Relaxed structures from a DFT study of these cases:
- an O vacancy with added H near the interface of amorphous Al2O3 on β-Ga2O3(-201)
- an O vacancy near the interface of amorphous Al2O3 on β-Ga2O3(-201)

They can include metastable forms and reference structures, such as a clean host or a free molecule. Learned potentials proposed many of the starting structures, and made any amorphous part.

A periodic cell (Al48Ga60HO161, charge +3), relaxed in r2SCAN:
270
Lattice="10.5862 0 0 0.3246 10.5813 0 0 0 25.3893" pbc="T T T"
Al 0.425 9.939 0.04
Ga 5.948 8.689 0.142
Ga 3.658 6.66 0.237
Ga 7.8 0.158 0.421
Ga 9.858 2.246 0.374
Ga 1.665 4.239 0.471
O 3.36 4.859 0.812
O 5.426 6.95 0.781
O 7.593 9.079 1.022
O 0.969 2.665 1.086
O 0.379 5.525 1.071
O 4.749 9.962 1.099
O 9.561 0.473 1.182
O 3.869 1.921 1.244
O 6.189 4.03 1.159
O 8.369 6.147 1.166
O 6.633 1.447 1.252
O 2.587 7.707 1.276
O 10.466 8.5 1.303
O 1.825 10.436 1.314
O 8.793 3.401 1.392
Ga 6.443 5.893 2.02
Ga 4.328 3.768 2.088
Ga 2.066 1.604 2.24
Ga 1.023 7.195 2.243
Ga 8.674 8.032 2.189
Ga 3.196 9.282 2.167
Ga 5.056 0.8 2.423
Ga 7.258 2.908 2.481
Ga 9.369 4.956 2.477
Ga 10.829 10.118 2.637
O 4.928 5.314 3.125
O 2.751 3.218 3.16
O 7.107 7.367 3.153
O 3.307 0.386 3.299
O 5.499 2.528 3.336
O 9.888 6.721 3.259
O 7.661 4.64 3.36
O 2.061 6.041 3.429
O 4.272 8.196 3.42
O 1.48 8.834 3.403
O 0.618 1.081 3.494
O 9.247 9.451 3.457
O 6.443 10.263 3.511
O 8.314 1.777 3.599
O 10.509 3.938 3.57
Ga 3.775 6.501 3.951
Ga 5.975 8.541 4.009
Ga 7.784 0.11 4.149
Ga 10 2.272 4.146
Ga 1.649 4.366 4.065
Ga 9.765 6.877 5.125
Ga 3.203 0.514 5.152
Ga 5.389 2.644 5.19
Ga 7.572 4.764 5.204
Ga 1.392 8.947 5.239
O 4.896 0.962 5.735
O 9.27 5.21 5.748
O 7.078 3.086 5.773
O 0.852 7.28 5.758
O 3.069 9.434 5.769
O 4.239 3.836 5.949
O 1.502 4.487 5.939
O 6.423 5.956 5.949
O 3.673 6.603 5.869
O 8.619 8.049 5.947
O 5.866 8.707 5.901
O 7.692 0.26 5.997
O 2.077 1.709 5.97
O 9.881 2.391 6.002
O 10.806 10.159 5.98
Ga 4.866 5.38 6.925
Ga 1.914 6.229 6.947
Ga 7.065 7.485 6.937
Ga 4.112 8.345 6.935
Ga 0.515 1.129 6.961
Ga 8.117 2.023 7.007
Ga 2.692 3.249 6.955
Ga 10.305 4.14 6.983
Ga 9.244 9.582 6.958
Ga 6.265 10.479 6.966
O 9.332 0.768 7.994
O 6.565 1.435 8.027
O 0.941 2.898 7.998
O 8.756 3.558 8.038
O 3.125 5.018 7.989
O 0.374 5.648 8.026
O 5.293 7.115 7.978
O 2.548 7.764 7.975
O 7.473 9.221 7.981
O 4.733 9.881 7.996
O 1.537 0.077 8.234
O 3.719 2.211 8.236
O 5.892 4.34 8.241
O 8.084 6.437 8.236
O 10.263 8.535 8.237
Ga 3.248 0.508 8.726
Ga 1.391 8.958 8.734
Ga 5.416 2.65 8.764
Ga 7.595 4.76 8.778
Ga 9.792 6.845 8.765
Ga 9.232 0.887 9.825
Ga 0.833 3.031 9.836
Ga 3.018 5.139 9.831
Ga 5.21 7.226 9.824
Ga 7.38 9.338 9.821
O 0.319 1.365 10.438
O 2.51 3.485 10.47
O 4.684 5.585 10.493
O 6.878 7.683 10.463
O 9.045 9.812 10.451
O 3.139 0.637 10.611
O 8.09 2.077 10.648
O 4.045 8.404 10.626
O 1.275 9.072 10.615
O 6.226 10.542 10.611
O 5.319 2.779 10.659
O 10.277 4.215 10.668
O 7.517 4.88 10.675
O 1.88 6.298 10.708
O 9.694 6.969 10.658
Ga 1.38 0.27 11.582
Ga 6.517 1.5 11.589
Ga 3.56 2.392 11.639
Ga 8.721 3.625 11.618
Ga 2.487 7.863 11.624
Ga 10.117 8.714 11.618
Ga 4.667 9.961 11.567
Ga 5.752 4.508 11.681
Ga 0.299 5.746 11.673
Ga 7.937 6.609 11.685
O 2.892 9.605 12.621
O 10.751 10.248 12.644
O 4.762 1.157 12.659
O 2.026 1.788 12.688
O 6.986 3.273 12.705
O 6.38 6.033 12.736
O 8.576 8.14 12.694
O 4.21 3.916 12.785
O 9.176 5.404 12.794
O 0.714 7.513 12.761
O 7.512 0.457 12.891
O 9.741 2.579 12.88
O 5.678 8.922 12.867
O 1.315 4.69 12.961
O 3.476 6.861 13.011
Ga 9.248 0.874 13.291
Ga 0.853 2.982 13.43
Ga 3.009 5.152 13.403
Ga 5.209 7.248 13.431
Ga 7.391 9.327 13.357
Al 4.661 1.219 14.414
Al 2.753 9.783 14.352
Al 7.006 3.342 14.455
Al 0.578 7.693 14.525
Al 9.22 5.456 14.581
O 4.412 10.192 14.892
O 6.255 1.789 15.006
O 1.282 0.291 15.127
O 8.608 3.835 15.082
O 2.166 8.29 15.118
O 9.078 0.99 15.168
O 0.266 6.006 15.164
O 3.537 2.324 15.292
O 0.741 3.004 15.318
O 5.894 4.549 15.254
O 5.393 7.371 15.324
O 10.023 8.807 15.325
O 7.242 9.427 15.255
O 3.052 5.049 15.355
O 8.131 6.628 15.406
Al 4.309 3.859 15.776
Al 1.862 1.738 15.995
Al 6.534 6.136 15.987
Al 5.452 9.118 16.008
Al 7.274 0.606 16.067
Al 10.541 10.378 16.142
Al 9.564 2.592 16.166
Al 1.579 5.433 16.311
Al 8.565 8.373 16.359
Al 2.353 8.422 16.91
O 5.646 0.046 17.049
O 0.08 1.39 17.123
O 7.843 2.167 17.054
O 3.973 9.07 17.203
O 8.714 10.163 17.184
O 1.612 6.89 17.326
O 9.869 4.019 17.399
H 8.984 4.437 17.424
O 1.045 9.512 17.441
O 2.605 1.072 17.529
O 4.824 3.686 17.502
O 6.876 7.699 17.454
O 7.286 4.986 17.581
O 9.454 7.321 17.654
O 1.979 4.312 17.774
Al 4.085 0.133 17.934
Al 6.634 3.264 17.861
Al 8.052 6.463 18.217
Al 1.056 0.479 18.312
Al 0.438 4.2 18.731
Al 3.569 4.196 18.684
Al 0.397 7.535 18.729
Al 7.766 0.585 18.772
O 6.458 1.968 19.071
Al 6.541 8.309 19.222
O 10.752 5.778 19.505
O 4.082 5.603 19.584
O 2.049 7.961 19.626
O 7.501 9.684 19.648
O 4.316 0.464 19.667
O 4.839 8.389 19.688
O 9.103 0.768 19.843
O 0.568 2.881 19.836
O 7.476 6.848 19.789
O 3.441 2.97 19.938
O 10.252 8.637 19.932
O 1.138 0.194 19.969
Al 3.539 7.207 20.121
Al 5.128 2.112 20.303
Al 4.348 9.757 20.834
Al 10.495 1.303 20.915
Al 1.97 3.047 20.919
O 5.776 3.744 20.937
Al 1.175 9.138 20.909
Al 9.011 9.654 20.892
Al 4.986 5.311 21.334
Al 0.29 5.818 21.297
Al 7.964 6.528 21.473
O 1.639 4.665 21.671
O 9.201 5.242 21.779
O 4.055 6.868 21.769
O 2.868 9.437 21.793
O 8.601 8.085 21.949
O 10.549 10.277 21.908
O 5.333 1.494 21.965
O 1.565 1.794 21.996
O 0.858 7.334 21.984
O 5.539 9.322 22.047
O 6.36 6.252 22.075
O 9.486 2.242 22.212
O 7.778 0.047 22.272
Al 6.125 0.09 22.748
O 4.231 4.393 22.723
Al 5.576 3.15 22.78
Al 5.447 7.662 22.845
Al 8.867 3.749 22.903
Al 9.216 0.687 23.234
Al 2.61 4.772 23.201
O 7.164 3.718 23.471
Al 3.062 9.421 23.6
Al 1.713 1.722 23.734
Al 0.942 7.377 23.733
Al 8.591 8.298 23.719
O 6.88 7.966 23.993
O 3.034 0.537 24.125
O 2.028 3.418 24.164
O 2.17 6.159 24.205
O 9.829 7.046 24.232
O 4.235 8.169 24.174
O 1.473 8.965 24.252
O 0.199 1.034 24.364
O 5.253 2.427 24.408
O 9.734 4.183 24.383
O 9.367 9.753 24.389
O 6.177 10.505 24.492
O 8.24 1.69 24.663
Al 4.477 0.976 25.162
Al 6.803 2.895 25.157
Al 9.559 5.665 25.305

A periodic cell (Al48Ga60HO161, net moment 1 μB), relaxed in r2SCAN:
270
Lattice="10.5862 0 0 0.3246 10.5813 0 0 0 25.3893" pbc="T T T"
Al 0.459 9.937 0.035
Ga 5.967 8.682 0.12
Ga 3.679 6.652 0.233
Ga 7.822 0.149 0.416
Ga 9.876 2.242 0.361
Ga 1.689 4.228 0.469
O 3.383 4.85 0.807
O 5.45 6.941 0.765
O 7.611 9.071 1.009
O 0.983 2.658 1.077
O 0.406 5.519 1.06
O 8.393 6.139 1.149
O 4.766 9.956 1.086
O 9.584 0.467 1.171
O 6.652 1.44 1.244
O 3.885 1.912 1.232
O 6.203 4.024 1.153
O 2.604 7.702 1.267
O 10.49 8.496 1.294
O 1.845 10.432 1.307
O 8.795 3.393 1.371
Ga 6.454 5.884 2.019
Ga 4.343 3.76 2.089
Ga 2.078 1.597 2.237
Ga 1.04 7.191 2.248
Ga 8.689 8.025 2.182
Ga 3.213 9.275 2.166
Ga 5.065 0.791 2.422
Ga 7.268 2.899 2.483
Ga 9.377 4.951 2.474
Ga 10.842 10.111 2.634
O 2.757 3.214 3.145
O 4.938 5.311 3.117
O 7.119 7.361 3.139
O 9.896 6.717 3.249
O 3.316 0.38 3.292
O 5.505 2.522 3.328
O 7.667 4.635 3.349
O 2.077 6.028 3.414
O 4.289 8.183 3.403
O 1.491 8.83 3.401
O 9.255 9.446 3.443
O 0.627 1.076 3.482
O 10.522 3.923 3.548
O 6.459 10.249 3.494
O 8.331 1.761 3.582
Ga 3.786 6.493 3.964
Ga 5.987 8.53 4.018
Ga 1.658 4.359 4.071
Ga 7.793 0.1 4.157
Ga 10.01 2.264 4.155
Ga 9.753 6.881 5.128
Ga 3.194 0.518 5.157
Ga 5.379 2.645 5.194
Ga 7.561 4.766 5.206
Ga 1.382 8.951 5.248
O 4.898 0.954 5.714
O 7.078 3.077 5.748
O 9.268 5.202 5.724
O 0.851 7.274 5.738
O 3.069 9.428 5.75
O 4.221 3.84 5.933
O 1.489 4.485 5.934
O 6.407 5.961 5.938
O 3.665 6.605 5.867
O 8.606 8.056 5.944
O 5.861 8.709 5.899
O 7.686 0.259 5.997
O 2.06 1.714 5.959
O 9.87 2.388 6
O 10.792 10.165 5.976
Ga 4.853 5.379 6.937
Ga 4.099 8.348 6.945
Ga 0.505 1.131 6.982
Ga 8.105 2.024 7.016
Ga 2.68 3.249 6.968
Ga 10.289 4.141 6.989
Ga 1.899 6.23 6.957
Ga 7.053 7.486 6.953
Ga 9.234 9.585 6.981
Ga 6.254 10.479 6.976
O 9.318 0.771 8.006
O 6.549 1.437 8.017
O 0.921 2.896 7.996
O 8.734 3.565 8.024
O 3.107 5.016 7.985
O 0.353 5.654 8.014
O 5.28 7.118 7.977
O 2.53 7.772 7.965
O 7.46 9.224 7.992
O 4.718 9.886 7.99
O 1.537 0.067 8.227
O 3.717 2.193 8.216
O 5.886 4.322 8.218
O 8.078 6.426 8.223
O 10.264 8.527 8.23
Ga 3.24 0.503 8.762
Ga 5.402 2.644 8.788
Ga 7.575 4.758 8.8
Ga 9.777 6.845 8.788
Ga 1.382 8.957 8.768
Ga 0.79 3.037 9.847
Ga 2.98 5.144 9.845
Ga 5.171 7.244 9.837
Ga 7.346 9.352 9.846
Ga 9.195 0.901 9.854
O 0.298 1.359 10.431
O 2.484 3.47 10.432
O 6.854 7.682 10.449
O 9.027 9.808 10.444
O 4.663 5.584 10.456
O 3.12 0.638 10.634
O 10.214 4.227 10.639
O 4.005 8.433 10.618
O 1.252 9.088 10.638
O 6.189 10.554 10.633
O 8.04 2.094 10.655
O 5.29 2.768 10.664
O 7.467 4.883 10.68
O 1.83 6.327 10.673
O 9.66 6.983 10.666
Ga 1.352 0.274 11.621
Ga 6.476 1.515 11.64
Ga 8.667 3.645 11.649
Ga 2.458 7.867 11.647
Ga 4.638 9.967 11.619
Ga 3.529 2.401 11.662
Ga 5.697 4.519 11.7
Ga 0.256 5.755 11.668
Ga 7.888 6.617 11.706
Ga 10.084 8.726 11.657
O 4.732 1.166 12.722
O 1.988 1.794 12.669
O 6.919 3.284 12.743
O 4.137 3.941 12.705
O 6.334 6.04 12.735
O 8.535 8.15 12.695
O 2.876 9.611 12.665
O 10.709 10.27 12.652
O 9.113 5.404 12.783
O 0.687 7.528 12.775
O 7.493 0.451 12.884
O 9.7 2.583 12.862
O 1.277 4.68 12.872
O 5.658 8.9 12.87
O 3.459 6.854 12.962
Ga 9.211 0.892 13.333
Ga 0.817 2.993 13.391
Ga 2.955 5.156 13.419
Ga 7.357 9.333 13.393
Ga 5.167 7.239 13.482
Al 2.787 9.748 14.42
Al 4.655 1.213 14.507
Al 6.875 3.384 14.518
Al 9.136 5.474 14.588
Al 0.562 7.65 14.565
O 6.275 1.769 15.049
O 4.44 10.162 14.966
O 8.529 3.856 15.087
O 10.766 5.987 15.112
O 2.162 8.247 15.139
O 1.283 0.246 15.16
O 9.074 0.981 15.192
O 0.724 2.939 15.243
O 3.499 2.312 15.34
O 5.694 4.529 15.298
O 2.863 5.075 15.25
O 5.343 7.334 15.342
O 7.262 9.451 15.261
O 8.037 6.631 15.397
O 9.995 8.757 15.385
Al 1.843 1.722 16.015
Al 3.999 3.911 16.038
Al 6.463 6.069 16.037
Al 7.319 0.614 16.071
Al 5.555 9.023 16.149
Al 9.624 2.726 16.2
Al 10.514 10.353 16.154
Al 1.331 5.191 16.396
Al 8.49 8.282 16.407
Al 2.357 8.309 16.928
O 5.67 0.072 17.089
O 0.107 1.379 17.132
O 7.965 2.233 17.096
O 10.378 4.232 17.18
O 8.727 10.178 17.222
O 1.535 6.79 17.331
O 6.761 7.943 17.339
O 3.963 9.022 17.255
O 2.525 4.157 17.422
O 2.611 1.014 17.539
O 7.084 5.058 17.5
O 1.04 9.436 17.463
O 4.949 3.514 17.601
O 9.379 7.228 17.703
Al 4.095 0.109 17.917
Al 6.705 3.255 17.868
Al 1.079 0.419 18.286
Al 8.332 5.97 18.352
Al 3.697 4.122 18.707
Al 0.403 7.514 18.685
Al 7.785 0.541 18.784
Al 10.412 4.207 18.908
O 6.555 1.939 19.114
H 8.763 4.475 19.148
Al 6.648 8.239 19.113
O 4.143 5.56 19.619
O 0.244 5.814 19.561
O 2.119 7.957 19.613
O 4.357 0.441 19.663
O 7.538 6.766 19.707
O 4.944 8.331 19.696
O 7.551 9.625 19.674
O 9.118 0.73 19.871
O 0.485 2.918 19.863
O 10.309 8.62 19.928
O 1.154 0.204 19.959
O 3.462 2.944 19.997
Al 3.608 7.184 20.091
Al 5.176 2.076 20.29
Al 4.422 9.706 20.795
Al 10.511 1.289 20.906
Al 1.941 3.078 20.871
Al 1.233 9.133 20.879
Al 9.052 9.628 20.869
O 5.81 3.723 20.952
Al 5.022 5.299 21.325
Al 0.354 5.857 21.326
Al 7.999 6.512 21.41
O 1.671 4.675 21.695
O 9.255 5.246 21.793
O 4.09 6.863 21.769
O 2.924 9.444 21.769
O 8.645 8.052 21.925
O 10.591 10.264 21.912
O 5.388 1.481 21.968
O 1.56 1.824 21.974
O 6.405 6.248 22.044
O 0.919 7.366 22.006
O 5.57 9.315 22.06
O 9.491 2.228 22.217
O 7.816 0 22.29
Al 6.161 0.076 22.743
Al 5.615 3.141 22.77
O 4.29 4.408 22.75
Al 5.484 7.649 22.822
Al 8.899 3.748 22.897
Al 9.251 0.664 23.223
Al 2.659 4.764 23.202
O 7.199 3.717 23.479
Al 3.109 9.425 23.568
Al 1.738 1.723 23.704
Al 0.99 7.387 23.748
Al 8.628 8.288 23.688
O 6.918 7.954 23.98
O 3.064 0.543 24.102
O 2.067 3.409 24.163
O 2.209 6.154 24.206
O 9.873 7.041 24.226
O 4.275 8.173 24.164
O 1.527 8.973 24.255
O 0.23 1.031 24.355
O 5.287 2.42 24.403
O 9.767 4.171 24.381
O 9.411 9.733 24.386
O 6.204 10.497 24.489
O 8.262 1.671 24.656
Al 4.503 0.973 25.154
Al 6.834 2.889 25.158
Al 9.591 5.66 25.296

A periodic cell (Al48Ga60HO161, charge +1), relaxed in r2SCAN:
270
Lattice="10.5862 0 0 0.3246 10.5813 0 0 0 25.3893" pbc="T T T"
Al 0.449 9.887 0.015
Ga 5.965 8.647 0.111
Ga 3.665 6.641 0.201
Ga 9.865 2.227 0.349
Ga 7.817 0.115 0.417
Ga 1.68 4.217 0.434
O 3.369 4.839 0.808
O 5.436 6.919 0.779
O 7.593 9.047 1.029
O 0.984 2.643 1.067
O 0.392 5.496 1.065
O 4.761 9.931 1.097
O 9.576 0.439 1.172
O 3.873 1.889 1.234
O 6.197 3.994 1.151
O 8.383 6.114 1.157
O 6.639 1.41 1.256
O 2.605 7.675 1.274
O 10.482 8.466 1.299
O 1.84 10.402 1.304
O 8.812 3.358 1.419
Ga 6.45 5.865 2.016
Ga 4.332 3.745 2.077
Ga 2.074 1.582 2.225
Ga 1.036 7.165 2.233
Ga 8.685 8.002 2.18
Ga 3.209 9.256 2.158
Ga 5.065 0.774 2.417
Ga 7.265 2.878 2.477
Ga 9.378 4.927 2.471
Ga 10.838 10.094 2.619
O 4.933 5.29 3.125
O 2.758 3.195 3.157
O 7.115 7.341 3.157
O 3.313 0.368 3.296
O 5.501 2.508 3.332
O 9.892 6.7 3.254
O 7.66 4.623 3.353
O 2.068 6.018 3.428
O 4.282 8.174 3.419
O 1.486 8.816 3.401
O 0.624 1.06 3.481
O 9.256 9.427 3.452
O 6.452 10.24 3.514
O 8.32 1.75 3.604
O 10.52 3.916 3.57
Ga 3.781 6.481 3.952
Ga 5.984 8.519 4.013
Ga 10.006 2.25 4.144
Ga 1.658 4.344 4.066
Ga 7.794 0.083 4.154
Ga 9.758 6.882 5.123
Ga 3.198 0.517 5.15
Ga 5.382 2.645 5.188
Ga 7.562 4.769 5.199
Ga 1.386 8.951 5.239
O 4.895 0.96 5.727
O 9.265 5.21 5.73
O 0.849 7.28 5.748
O 7.074 3.086 5.758
O 3.067 9.433 5.76
O 4.231 3.839 5.945
O 1.499 4.485 5.936
O 6.413 5.962 5.949
O 3.668 6.602 5.868
O 8.614 8.057 5.949
O 5.863 8.709 5.903
O 7.69 0.261 5.998
O 2.071 1.714 5.966
O 9.879 2.39 5.996
O 10.801 10.167 5.98
Ga 4.857 5.383 6.939
Ga 4.105 8.353 6.942
Ga 0.513 1.134 6.978
Ga 8.112 2.031 7.008
Ga 2.687 3.251 6.97
Ga 10.298 4.145 6.977
Ga 1.908 6.234 6.951
Ga 7.058 7.493 6.952
Ga 9.241 9.591 6.977
Ga 6.259 10.487 6.975
O 9.328 0.784 8.001
O 6.554 1.449 8.02
O 0.932 2.904 7.997
O 8.744 3.572 8.018
O 3.112 5.025 7.992
O 0.36 5.659 8.009
O 5.282 7.128 7.982
O 2.537 7.778 7.97
O 7.468 9.239 7.989
O 4.725 9.891 7.999
O 1.546 0.076 8.231
O 3.722 2.203 8.228
O 5.891 4.332 8.223
O 8.088 6.438 8.216
O 10.275 8.54 8.228
Ga 3.247 0.512 8.767
Ga 5.408 2.656 8.792
Ga 7.585 4.769 8.784
Ga 9.788 6.857 8.773
Ga 1.393 8.966 8.771
Ga 9.217 0.928 9.846
Ga 0.817 3.052 9.846
Ga 5.18 7.268 9.842
Ga 7.362 9.386 9.842
Ga 2.993 5.168 9.851
O 0.319 1.378 10.429
O 2.503 3.495 10.444
O 6.868 7.713 10.423
O 9.046 9.839 10.43
O 4.673 5.607 10.457
O 5.885 0.005 10.633
O 3.131 0.654 10.64
O 8.061 2.124 10.635
O 10.256 4.25 10.641
O 9.688 7.011 10.645
O 1.273 9.11 10.639
O 5.294 2.8 10.669
O 7.493 4.909 10.657
O 1.855 6.355 10.681
O 4.023 8.444 10.657
Ga 1.373 0.297 11.623
Ga 6.505 1.547 11.637
Ga 8.691 3.677 11.627
Ga 10.102 8.758 11.639
Ga 4.658 9.996 11.634
Ga 3.544 2.438 11.681
Ga 5.707 4.552 11.701
Ga 0.286 5.784 11.667
Ga 7.908 6.655 11.673
Ga 2.473 7.886 11.685
O 4.748 1.188 12.706
O 2 1.83 12.684
O 6.941 3.312 12.704
O 9.147 5.451 12.737
O 6.349 6.085 12.685
O 8.55 8.193 12.658
O 2.876 9.644 12.691
O 10.732 10.295 12.659
O 9.733 2.614 12.843
O 4.15 3.979 12.755
O 0.708 7.562 12.766
O 7.537 0.49 12.888
O 1.318 4.728 12.913
O 5.688 8.935 12.871
O 3.463 6.867 13.034
Ga 9.251 0.931 13.346
Ga 0.833 3.041 13.41
Ga 7.39 9.368 13.408
Ga 2.974 5.179 13.542
Ga 5.198 7.269 13.485
Al 4.681 1.224 14.487
Al 6.917 3.423 14.479
Al 9.14 5.553 14.536
Al 2.761 9.825 14.451
Al 0.573 7.703 14.553
O 6.284 1.817 15
O 8.559 3.921 14.966
O 4.427 10.203 14.962
O 0.198 6.035 15.082
O 1.263 0.367 15.201
O 9.185 1.079 15.224
O 5.788 4.62 15.199
O 2.132 8.333 15.175
O 3.554 2.371 15.311
O 0.741 3.058 15.277
O 8.049 6.726 15.291
O 5.349 7.372 15.329
O 9.972 8.792 15.335
O 7.277 9.518 15.26
O 2.903 5.023 15.443
Al 4.281 3.927 15.892
Al 1.902 1.832 16.011
Al 7.269 0.706 16.133
Al 9.514 2.838 16.118
Al 6.542 6.184 16.098
Al 5.556 9.052 16.146
Al 10.466 10.33 16.117
Al 1.259 5.288 16.42
Al 8.482 8.258 16.388
O 7.928 2.333 16.997
Al 2.316 8.391 16.989
O 5.669 0.114 17.057
O 10.086 4.378 17.183
O 8.756 10.276 17.216
O 1.481 6.86 17.323
O 6.74 7.966 17.277
O 3.943 9.075 17.261
O 0.252 1.828 17.387
O 7.202 5.155 17.423
O 1.021 9.624 17.399
O 2.66 1.092 17.53
O 4.859 3.704 17.564
O 9.361 7.247 17.632
O 2.019 4.145 17.811
Al 4.119 0.137 17.917
Al 6.982 3.432 18.091
Al 1.133 0.506 18.31
Al 0.443 3.445 18.338
Al 8.716 5.693 18.406
Al 3.592 4.118 18.706
Al 0.286 7.442 18.704
Al 7.755 0.48 18.84
O 6.543 1.907 19.067
H 8.311 4.041 19.125
Al 6.714 8.083 19.085
O 10.431 5.814 19.476
O 4.064 5.526 19.636
O 7.647 6.639 19.634
O 2.101 7.928 19.558
O 4.371 0.395 19.66
O 4.979 8.241 19.687
O 7.547 9.534 19.653
O 9.095 0.691 19.903
O 0.521 2.794 19.92
O 10.304 8.637 19.891
O 1.168 0.168 19.958
O 3.458 2.886 19.968
Al 3.582 7.159 20.101
Al 5.182 2.049 20.267
Al 1.23 9.098 20.834
Al 4.453 9.636 20.765
Al 10.505 1.241 20.927
Al 1.969 3.002 20.908
O 5.792 3.689 20.931
Al 9.043 9.566 20.872
Al 0.249 5.733 21.203
Al 4.996 5.262 21.303
Al 7.994 6.435 21.354
O 1.637 4.626 21.629
O 2.93 9.371 21.731
O 9.207 5.167 21.834
O 4.062 6.822 21.782
O 0.871 7.241 21.921
O 8.63 7.988 21.897
O 10.592 10.206 21.915
O 5.399 1.445 21.952
O 1.583 1.751 22.006
O 6.386 6.221 21.993
O 5.558 9.274 22.07
O 9.492 2.17 22.247
O 8.133 10.514 22.301
Al 6.15 0.038 22.742
O 4.25 4.356 22.718
Al 5.589 3.102 22.754
Al 5.479 7.6 22.808
Al 8.876 3.694 22.906
Al 2.616 4.746 23.148
Al 9.246 0.609 23.225
O 7.168 3.669 23.48
Al 3.091 9.369 23.537
Al 1.731 1.681 23.729
Al 0.954 7.325 23.659
Al 8.611 8.243 23.655
O 6.906 7.903 23.978
O 3.046 0.481 24.113
O 2.041 3.39 24.139
O 2.176 6.114 24.188
O 9.853 7 24.21
O 4.26 8.12 24.168
O 1.502 8.907 24.213
O 0.22 0.983 24.368
O 5.251 2.375 24.395
O 9.733 4.107 24.418
O 9.392 9.684 24.39
O 6.194 10.457 24.494
O 8.242 1.638 24.671
Al 6.797 2.845 25.142
Al 4.482 0.924 25.152
Al 9.576 5.632 25.289
